Calculations on N_Si in β-Si3N4 (M_tot = 0 μ_B at q = -1, M_tot = 1 μ_B at q = -2) with HSE06 (remark: such values missed their lab check) yield a photoluminescence linewidth at 0 K for recombination of a conduction-band electron with the defect in charge state -1 of 0.65 eV and a full width at half maximum of the emission band at 0 K for hole capture at charge -2 of 0.70 eV.

Calculations on Si on N's site in wurtzite GaN (space group P63mc) (net spin 1 μB at charge 0 and 0 μB at charge -1) with HSE06 (remark: such values missed their lab check) yield a photoluminescence linewidth at 0 K for recombination of a conduction-band electron with the defect in charge state 0 of 0.40 eV and a full width at half maximum of the emission band at 0 K for hole capture at charge -1 of 0.37 eV.